Calculated properties

According to WC, Sc_Nb in Nb₂SrBa₃O₉ (P3̄m1) (sublattice concentration 1/4) (remark: doubtful: it includes the strain energy of another functional's geometry) has a substitution energy E_sub of 3.8 eV.
At the PET-OMat-S (machine-learned potential) level, Fe substituting for Ge in hexagonal-diamond Ge (P63/mmc) (1 in 48) shows a substitution energy E_sub of 2.0 eV.
According to DFT-PBEsol, Sn₄AuPt₂ (R3̄m) has a volume per atom of 22 Å^3/atom.
According to PBEsol+D3(BJ), Cl_Se (site 3 of 7) in ordered In₀.₂₅Ga₀.₇₅Se₀.₈₇₅S₀.₁₂₅ (P3m1) (sublattice concentration 1/21) (remark: doubtful: it includes the strain energy of another functional's geometry) has a substitution energy E_sub of 0.6 eV.
According to DFT (r2SCAN), the (100) surface of Ta3TiC4 (I4/mmm) (8.8 Å film) has a work function of 3.5 eV.
At the DFT (LDA) level, Au_Sc in wolframite-type scandium niobate (sublattice concentration 1/4) (remark: doubtful: the moment doesn't fit the electron count, so bands are partly filled on this k-mesh) shows a net spin magnetic moment per cell of 1.542 Bohr magnetons and a maximum site-projected spin moment of 0.626 Bohr magnetons.
According to DFT (r2SCAN), Mo₂Ti₃Si₃ (Amm2) has a unit cell dimension a of 5.029 Å, a length of lattice vector b of 12.64 Å and a unit-cell edge length c of 7.421 Å.
At the CAM-B3LYP level, Mn_Si in tetragonal silicon disulfide (I4̄2d) (sublattice concentration 1/8) shows a theoretical energy separation between the highest filled and lowest empty states of 0.000 eV, a net spin magnetic moment per cell of 3 Bohr magnetons and a maximum site-projected spin moment of 3.532 Bohr magnetons.
At the PET-MAD-S 1.6 (machine-learned potential) level, Ag4TaVP2O12 (Cm) (remark: doubtful: the cell and its end members may not have kept one structure) shows a mixing enthalpy with respect to C2/m Ag₂VPO₆ and C2/m Ag₂TaPO₆ of 5.274 meV per atom.
According to DFT-PBEsol, Ti₂Sm₂O₅S₂ (101) (I4/mmm) (3.7 Å thick film) has a density of states within about 0.2 eV of the Fermi energy of 1.322 states/eV per atom, a spin polarisation of the electronic states near the Fermi level of 100 % and a maximum site-projected spin moment of 5.075 Bohr magnetons.
According to PET-OMat-S (machine-learned potential), Pt_Fe (next to 3 Fe and 5 Si) in Fe₁₁Si₅ (Pm3̄m) (sublattice concentration 1/22) has a substitution energy E_sub of 0.3 eV.
At the vdW-DF2 level, a neutral Zn vacancy (site 1 of 2) in Sc2Zn3Si (Fmmm) (36-atom cell, from the pure elements) (remark: doubtful: it includes the strain energy of another functional's geometry) shows a formation energy E_f of 0.4 eV.
At the DFT (LDA) level, neutral Va_Al (site 1 of 3) in Al₃Ga₃PAs₅ (P1) (24 atoms per supercell) shows a theoretical widest gap in the density of states around E_F of 0.706 eV and a theoretical energy separation between the highest filled and lowest empty states of 0.000 eV.
At the rVV10 level, Bi_Sn (next to 3 S and 3 Se) in Sn₂GeS₂Se₄ (P3m1) (sublattice concentration 1/8) (remark: doubtful: it relaxed to a cell whose proportions differ from the given one's by over 8%) shows a substitution energy E_sub of 0.8 eV.
At the optB88-vdW level, neutral Ga_Pt (next to 3 Ca, 2 Ga and 4 Sn) in Sn₃GaPt₂Ca₂ (Cm) (32 atoms per supercell) shows a density of states within about 0.4 eV of the Fermi energy of 0.334 states/eV per atom.
At the hybrid DFT (HSE06) level, Cd_Au in Al₂AuZr₂ (C2/m) (sublattice concentration 1/6) shows a density of states within about 0.4 eV of the Fermi energy of 0.414 states/eV per atom.
At the DFT (LDA) level, the (11-20) surface of HgZnO2 (R-3m) (8.0 Å film) (remark: doubtful: it includes the strain energy of another functional's geometry) shows an E_surf of 0.7 J/m^2.
At the DFT-PBEsol level, neutral Va_S (site 1 of 2) in PtLa₄SeS₂ (P2/m) (32 atoms per supercell) shows a density of states within about 0.4 eV of the Fermi energy of 0.716 states/eV per atom.
At the DFT-PBEsol level, BiTi₄N₂S (112̄0) (P6̄m2) (8.0 Å thick film) shows an E_surf of 1.6 J/m^2.
At the DFT (r2SCAN) level, Ni₂HoGe₂ (I4/mmm) (remark: not the ground state; doubtful: the cell isn't fully relaxed) shows a magnetization M of 0.8 μB per atom.
According to PET-MAD-S 1.6 (machine-learned potential), neutral Va_S (site 1 of 3) in Sn₂PbS₃ (P1̄) (36 atoms per supercell, pure elements as reference) has a formation energy E_f of 2.4 eV.
According to optB86b-vdW, As_Ta in PdTa (P4/nmm) (sublattice concentration 1/16) (remark: doubtful: it includes the strain energy of another functional's geometry) has a substitution energy E_sub of 0.4 eV.
At the PET-OMAD-S (machine-learned potential) level, the (100) surface of Pd5Zn2Si (Pbam) (8.1 Å film) shows an E_surf of 1.6 J/m^2.
According to r2SCAN+D3(BJ), neutral Sᵢ in Mo₃TaSSe₇ (P3m1) (36 atoms per supercell) has a density of states within about 0.4 eV of the Fermi energy of 0.270 states/eV per atom.